First-principles data

Formula & Symmetry & Theory & Heat of formation [eV atom⁻¹] \\
\hline
tetragonal BeZnSi$_{2}$P$_{4}$ & I-4 & PET-MAD-S 1.6 (machine-learned potential) & -0.43 \\